* Ba₂MgCd₃As₄ (#115): HSE06+D3 heat of formation -0.83 eV per atom
* CaMgNi2H6 (Fm-3m): GGA-PBEsol heat of formation -0.40 eV per atom